Within r²SCAN, tetragonal Mg8RhTi31N40 (P4/m) is found to have a density of 5.11 g cm⁻³, an E_hull (compound itself excluded from the hull) of 24 meV atom⁻¹, a cohesion energy of 6.19 eV per atom and a DOS(EF) of 0.30 per eV per atom.

Within r²SCAN, the trigonal TlY2Pa3O12(01-12) surface (P-3m1) is found to have a γ_surf of 0.87 J/m².

The (01-12) surface of Mg7Si6PoF42 (R-3) was studied in r²SCAN, where its γ_surf equals 0.85 J/m².

Within a learned potential, on slabs that it relaxed and DFT didn't, monoclinic RbLaGeSeS3 (P2_1) is found to have an area-weighted surface energy of the Wulff shape (MLIP-relaxed slabs, no DFT relaxation) of 0.36 J/m², a percentage area of the dominant form in the equilibrium habit, from slabs optimised with a machine-learned interatomic potential and not DFT of 42 %, a Wulff shape flatness (MLIP-relaxed slabs, no DFT relaxation) of 2.23, an elongation of the Wulff construction from slabs optimized with a machine learning interatomic potential but not with DFT of 1.08 and a sphericity Ψ of the Wulff construction from slabs optimized with a machine-learned interatomic potential and not with DFT of 0.82.